{"compound": "HfNbTa2Ge2", "space_group": "Cmcm, orthorhombic", "system": "at 10 GPa", "method": "GGA-PBEsol", "remark": "without LO-TO splitting", "ω_max(Γ) [cm⁻¹]": 295}
{"compound": "RhPt2NiAl4", "space_group": "Cmmm, orthorhombic", "method": "r²SCAN", "ρ [g/cm³]": 10.18, "average nearest-neighbor distance [Å]": 2.552, "unit-cell edge length a [Å]": 6.061, "b-axis length [Å]": 12.13, "unit-cell edge length c [Å]": 2.927, "mean distance between the rhodium site and the 14 closest atoms [Å]": 2.752}
{"compound": "ordered AlP0.75As0.25", "space_group": "P-4m2, tetragonal", "system": "(001) in-plane biaxial strain of -1%", "method": "r²SCAN", "average volume per atom [Å³ per atom]": 21}
{"compound": "Na2MgSnSe4", "space_group": "I-4, tetragonal", "system": "at 0.5 GPa", "method": "r²SCAN", "volume change [%]": -2.808}
{"compound": "Mg3Cu3S4Te2", "space_group": "P3m1", "method": "HSE", "enthalpy of formation [eV/atom]": -0.5}
{"compound": "V2InN", "space_group": "P63/mmc, hexagonal", "method": "HSE", "remark": "doubtful: it includes the strain energy of another functional's geometry", "enthalpy of formation [eV/atom]": -0.6}
{"compound": "YScN2", "space_group": "Pmmn, orthorhombic", "system": "biaxially strained by +1.5% in the (001) plane, cell otherwise fixed", "method": "r²SCAN", "remark": "without LO-TO splitting", "ω_max(Γ) [cm⁻¹]": 575}
{"compound": "MgAg3", "space_group": "P63/mmc", "method": "GGA-PBEsol", "basal-plane resistivity due to electron-phonon scattering at 300 K [μΩ·cm]": 3.623, "c-axis electron-phonon resistivity at 300 K [μΩ·cm]": 2.675, "electron-phonon mass enhancement parameter λ": 0.175, "electron mean free path at 300 K [nm]": 32.19}
{"compound": "Cu6AsN", "space_group": "Fm-3m, cubic", "method": "HSE", "enthalpy of formation [eV/atom]": 0.2}
{"compound": "TiMo3", "space_group": "Fm-3m, cubic", "method": "GGA-PBEsol", "average volume per atom [Å³ per atom]": 15}
{"compound": "tungsten triselenide", "space_group": "Im-3, cubic", "method": "GFN1-xTB (tight binding)", "theoretical band gap [eV]": 0.0}
{"compound": "TeP2O6F2", "space_group": "P-3, trigonal", "method": "rVV10", "remark": "without LO-TO splitting", "ω_max(Γ) [cm⁻¹]": 1000}
{"compound": "TaRu5Si4", "space_group": "P4/mmm, tetragonal", "system": "at 4 GPa", "method": "GGA-PBEsol", "wavenumber of the lowest-lying optical phonon at the Brillouin zone centre (negative if imaginary) [cm⁻¹]": 45.74}
{"compound": "SrMgO2", "space_group": "P4/nmm", "method": "r²SCAN", "average volume per atom [Å³ per atom]": 14}
{"compound": "LaTiPt2Al", "space_group": "I-4m2, tetragonal", "method": "MACE-MPA-0 (machine-learned potential)", "modulus of rigidity (Hill average) [GPa]": 24.59, "Hill-averaged Young's modulus [GPa]": 68.58, "single-crystal elastic constant C11 [GPa]": 142.6, "single-crystal elastic constant C12 [GPa]": 88.49, "single-crystal elastic constant C13 [GPa]": 95.91, "single-crystal elastic constant C33 [GPa]": 128.4}
{"compound": "Cu2ZnSnSe4", "space_group": "I-42m", "method": "PET-MAD-S 1.6 (machine-learned potential)", "average κ_L at 300 K [W m⁻¹ K⁻¹]": 5.952, "300 K lattice thermal conductivity (LTC) transverse to the c axis [W m⁻¹ K⁻¹]": 6.139, "lattice contribution to the c-axis thermal conductivity at 300 K [W m⁻¹ K⁻¹]": 5.577, "average κ_L at 300 K (isotopically pure) [W m⁻¹ K⁻¹]": 6.020, "experiment": "thermal conductivity 3.2 W/(m K) (stannite, 298 K)"}
{"compound": "BaAlGaSe4", "space_group": "Ama2, orthorhombic", "system": "uniaxial strain ε = -3% along [001]", "method": "r²SCAN", "average volume per atom [Å³ per atom]": 29}
{"compound": "Na5Ge2", "space_group": "R-3m, rhombohedral", "method": "HSE", "bulk modulus [GPa]": 21}
{"compound": "Cu3Pt", "space_group": "R-3m, rhombohedral", "method": "PET-OMat-S (machine-learned potential)", "wavenumber of the lowest-lying optical phonon at the Brillouin zone centre (negative if imaginary) [cm⁻¹]": -45.13}
{"compound": "Cd3SnSe4", "space_group": "I-42m, tetragonal", "method": "HSE", "theoretical minimum direct band gap [eV]": 2.145}
{"compound": "Al2NP", "space_group": "R3m, rhombohedral", "system": "at 2.5 GPa", "method": "r2SCAN0", "theoretical minimum direct band gap [eV]": 1.283}
{"compound": "Cs2Te5", "space_group": "C2/m, monoclinic", "method": "HSE", "theoretical band gap [eV]": 1.2}
{"compound": "Au3NbS3Te", "space_group": "R3m", "method": "HSE", "average volume per atom [Å³ per atom]": 27}
{"compound": "W2AlC", "space_group": "P63/mmc, hexagonal", "method": "PET-OMat-S (machine-learned potential)", "wavenumber of the lowest-lying optical phonon at the Brillouin zone centre (negative if imaginary) [cm⁻¹]": 48.25}